Simulation summary

Ti2W3N6 (P63/mcm), dilute-limit O incorporation | r2SCAN | enthalpy of solution of O substituting for N: -2.40 eV | ΔH_sol(O on N site) at saturation: 1.09 eV | O_N defect relaxation volume ΔV_rel: 0.6 Å³
AlB4 (Pnma) | r2SCAN | density: 2.70 g/cc | energy relative to competing phases: 151 meV atom⁻¹ | cohesive energy: 5.57 eV atom⁻¹ | total density of states (TDOS) at E_F: 0.16 per eV per atom
AgS2 (Pnnm) | r²SCAN+rVV10 | ΔH_f: -0.09 eV atom⁻¹
PtTe15O48 (R-3) | r²SCANh (remark: the magnetic order is undecided) | net magnetic moment μ: 0.03 Bohr magnetons per atom
Sc3ThZrCN4 (C2/m) | r2SCAN | average volume per atom: 13.2 Å³ per atom
Ta43Se7S10 (C2/m) | r²SCAN+rVV10 | net magnetic moment μ: 0.00 Bohr magnetons per atom
InAl3Sb4 (Pmn21), (010) surface | r²SCAN+rVV10 | ionisation energy: 4.97 eV
Cu2HgSiS4 (Pmn21) | r2SCAN | modulus of rigidity: 30 GPa | elastic modulus: 81 GPa
Cu2SiSe3 (Cmc21), H interstitial | the study of a defect (r²SCAN+rVV10, against HSE06's band edges) | defect formation energy E_f (E_F at midgap, most favorable chemical potentials): 1.27 eV | formation energy of H_i⁺ at the VBM: 1.21 eV
CaNiSi2O6 (C2/c) | HSE06 | calculated bandgap energy: 5.98 eV
AgAuInGaO4 (P21/m) | the study of doping limits (r²SCAN, against HSE06's band edges) | p-type doping limit relative to the valence band maximum: -0.96 eV | E_CBM − E_pin for n-type doping: 0.32 eV
pyrochlore lanthanum dititanate | r²SCAN+U | K_0: 189 GPa
GeSi11C12 (P31m) | HSE06+D3 | calculated bandgap energy: 2.99 eV
La3Ga5HfO14 (P321) | r2SCAN | ΔH_f: -2.89 eV atom⁻¹
SiSeS (P21/c) | vdW-DF3-opt2 | net magnetic moment μ: 0.00 Bohr magnetons per atom
NaSiSe2 (P2/m) | r²SCAN+rVV10 | density: 3.45 g/cc | energy relative to competing phases: 16 meV atom⁻¹ | cohesive energy: 3.68 eV atom⁻¹